DFT results

formula & symmetry & theory & remark & formation energy [eV per atom] \\
\hline
Sr2ZrPbO6 & P4mm & DFT-PBE & doubtful: it includes the strain energy of another functional's geometry & -2.43 \\